DFT results

crystal & space group & case & theory & result \\
\hline
Ta2Ni & Fmmm & - & r²SCAN+rVV10 & density of states N(E) averaged over approximately E$_F$ ± 0.2 eV 0.843 states/eV per atom; average v$_F$ 4.210 10⁵ m/s \\
tetragonal PdIn$_2$ & I4/mcm & (100) biaxial strain, ε = -0.8% & r²SCAN+rVV10+SOC & density of states N(E) averaged over approximately E$_F$ ± 0.2 eV 0.358 states/eV per atom \\
tetragonal KF$_2$ & I4/mmm & - & MS1 & density of states N(E) averaged over approximately E$_F$ ± 0.2 eV 1.597 states/eV per atom; average v$_F$ 0.652 10⁵ m/s \\
tetragonal TiWAl & I4mm & - & r²SCAN & density of states N(E) averaged over approximately E$_F$ ± 0.2 eV 0.953 states/eV per atom; average v$_F$ 2.547 10⁵ m/s; direction-averaged ω$_p$ 3.571 eV; ħω_p,ab 4.131 eV; Drude ħω_p (c-axis component) 2.032 eV; bulk resistivity × MFP, directional mean 11.53 10⁻¹⁶ Ω m² \\
tetragonal BaAu$_2$B$_2$ & I4/mmm & in the BaRh$_2$B$_2$ lattice & MS2 & density of states N(E) averaged over approximately E$_F$ ± 0.2 eV 0.356 states/eV per atom \\
tetragonal Si$_3$C & P$\bar{4}$m2 & (001) biaxial strain, ε = +0.8% & M06-SX & density of states N(E) averaged over approximately E$_F$ ± 0.2 eV 0.036 states/eV per atom \\
rhombohedral Ca$_2$Co$_3$Au & R$\bar{3}$m & (10$\bar{1}$0) biaxial strain, ε = +2% & HISS & density of states N(E) averaged over approximately E$_F$ ± 0.2 eV 0.285 states/eV per atom; spin polarization P close to the Fermi level 5.84 %; highest spin magnetic moment among all atomic sites 1.942 μ_B; ΔE vs. the undeformed cell 5.626 meV per atom; mean in-plane stress σ$_∥$ (positive = tensile) 2.222 GPa \\
α-tin & - & - & HSE & density of states N(E) averaged over approximately E$_F$ ± 0.2 eV 0.008 states/eV per atom \\